Computed values

Q: What does r2SCAN give for a slab cut parallel to the (110) plane of GdCu (about 12 Å thick, with Mg for the outermost Cu)?
A: The E_vac − EF is 3.82 eV.

Task: estimate the PBEsol result for a (101)-oriented IrIn₂ surface (I4/mcm) (12.8 Å film).
Answer: E_vac − EF 4.46 eV

Task: estimate the r2SCAN result for a (100)-oriented Zr₂AuGe₂ surface (P4/mbm) (10.2 Å film).
Answer: E_vac − EF 3.59 eV

Task: estimate the PBEsol result for a slab cut parallel to the (100) plane of CaCo₂Si₂ (about 10 Å thick, with Pd for the outermost Co).
Answer: E_vac − EF 4.10 eV

Q: What does PBEsol give for a (110)-oriented LiBa₂RuO₆ surface (Fm3̄m) (11.3 Å film) (remark: doubtful)?
A: The E_vac − EF is 4.86 eV.

Q: What does PBEsol give for the (10-10) surface of TiMnGaC (P63mc) (5.1 Å film)?
A: The E_vac − EF is 4.33 eV.

Q: What does HSEsol give for Cl_{S} (3-fold site) in a sheet of zirconium trisulphide (4.17% Cl) (remark: doubtful: the k-mesh, or the interpolation on it, may be too coarse)?
A: The E_vac − EF is 5.96 eV.

Task: estimate the PBEsol result for a (110)-oriented TiMnRhGe surface (F4̄3m) (12.6 Å film).
Answer: E_vac − EF 4.46 eV

Q: What does WC give for a (110)-oriented PdAu₈ surface (I4/mmm) (18.2 Å film)?
A: The E_vac − EF is 5.09 eV.

Task: estimate the HSE03 result for a (101̄0)-oriented Ca₃CuIn₃Si₂ surface (P6̄2m) (12.5 Å film).
Answer: E_vac − EF 3.13 eV

Task: estimate the r2SCAN+SOC result for a (100)-oriented alpha-uranium disilicide surface (5.8 Å film).
Answer: E_vac − EF 3.69 eV
Measurements on USi2 (phase not stated) find a work function of 3 eV (thermionic emission).

Task: estimate the HSEsol result for a (110) film of Mg2AuAg (about 9 Å thick, with Pd for the outermost Ag) (remark: doubtful: the k-mesh, or the interpolation on it, may be too coarse).
Answer: E_vac − EF 4.09 eV

Q: What does r2SCAN give for a (112̄0)-oriented Ti₄InSiC₂ surface (P6̄m2) (4.6 Å film)?
A: The E_vac − EF is 3.59 eV.

Q: What does HSE06 give for a slab cut parallel to the (001) plane of Ba₂Sr₂Zn (about 13 Å thick (on the ordered crystal's own axes), with La for the outermost Sr)?
A: The E_vac − EF is 2.60 eV.

Task: estimate the SCAN+rVV10 result for a (001)-oriented CaRhSn₂ surface (Cmcm) (14.9 Å film).
Answer: E_vac − EF 4.14 eV

Q: What does HSE06 give for a slab cut parallel to the (110) plane of TaPt (about 9 Å thick ({11-22} on the underlying hexagonal axes), with Cu for the outermost Pt)?
A: The E_vac − EF is 4.32 eV.